[harmonic transition-state theory on optB88-vdW//rev-vdW-DF2] decomposition of surface-bound HCO to surface-bound CO and hydrogen adatom on Mo(321) (remark: the same calculation in rev-vdW-DF2 missed its lab check on barriers): log10 of the forward rate constant in s⁻¹ (200 °C) = 8.2, log10 of the forward rate constant in s⁻¹ (300 °C) = 9.1, log10 of the forward rate constant in s⁻¹ (400 °C) = 9.8, log10 of the backward rate constant in s⁻¹ (300 °C, per site at unit coverages) = 4.1
[harmonic transition-state theory on RPBE//rev-vdW-DF2] reaction Ru(C2H5)Cp(CO)2* → Ru(C2H4)Cp(CO)2* + H* on Ru(0001) precovered with 10.1 O per nm², 1.59 nm² of surface per periodic cell (remark: may be too fast, as any rise to the separated fragments isn't counted; the reactant is unbound in this method, so this means little): log10 of the forward rate constant in s⁻¹ (200 °C) = 13.0, log10 of the forward rate constant in s⁻¹ (300 °C) = 13.1, log10 of the forward rate constant in s⁻¹ (400 °C) = 13.1
[harmonic transition-state theory on optB88-vdW//rev-vdW-DF2] decomposition of surface-bound Al(CH3)Cl to surface-bound Al(CH3) and chlorine adatom on Rh(211) (remark: the same calculation in rev-vdW-DF2 missed its lab check on barriers): log10 of the forward rate constant in s⁻¹ (200 °C) = 11.1, log10 of the forward rate constant in s⁻¹ (300 °C) = 11.3, log10 of the forward rate constant in s⁻¹ (400 °C) = 11.5, log10 of the backward rate constant in s⁻¹ (300 °C, per site at unit coverages) = 5.8
[harmonic transition-state theory on RPBE//rev-vdW-DF2] dissociation of adsorbed SiHI into adsorbed SiH and adsorbed I on the Si-terminated (021) surface of C49-TiSi2 (indexed with a < c < b): log10 of the forward rate constant in s⁻¹ (200 °C) = 8.0, log10 of the forward rate constant in s⁻¹ (300 °C) = 8.8, log10 of the forward rate constant in s⁻¹ (400 °C) = 9.4, log10 of the backward rate constant in s⁻¹ (300 °C, per site at unit coverages) = 3.8